Computed values

According to r2SCAN+rVV10, a hexagonal wurtzite Al0.67Sc0.33N(0001) slab between the C-terminated (111) surfaces of two TiC electrodes shorted together (8 cation planes thick, ordered alloy with zigzag chains of the rarer cation, rock-salt TiC strained to fit the film, single domain, at the interface that the polarization points toward) (remark: not checked against measurements; the electrode is strained by up to 7.1%; an electrode reconstructed; an interface reacted) has an Al(film)–Ti(electrode) contacts per unit interface area of 3.6 per nm², a d_min(Al_film–Ti_electrode) of 3.37 Å, an average Al–Ti contact length (Al in the film, Ti in the electrode) of 3.37 Å, a Sc(film)–Ti(electrode) contacts per unit interface area of 3.6 per nm², a d_min(Sc_film–Ti_electrode) of 3.65 Å and an average Sc–Ti contact length (Sc in the film, Ti in the electrode) of 3.65 Å.